glassy Al0.35Si0.28B0.19Zr0.18O0.777N0.636
functional: r2SCAN+rVV10
remark: a learned potential made the glass
gravimetric density: 3.425 g/cc
Young's modulus: 142.512 GPa
average cation coordination: 4.259
average bond length d_avg: 1.831 Å
E_form: -2.209 eV per atom